{"compound": "tetragonal YSnAs2", "space_group": "P4/mmm, no. 123", "method": "r2SCAN", "remark": "doubtful: the cell and its end members may not have kept one structure", "mixing energy relative to SnAs and YAs in the Fm-3m structure [meV per atom]": 93.36}
{"compound": "cubic YSn3As4", "space_group": "Pm-3m, no. 221", "method": "HSE06", "remark": "doubtful: it includes the strain energy of another functional's geometry", "mixing energy relative to SnAs and YAs in the Fm-3m structure [meV per atom]": 75.39}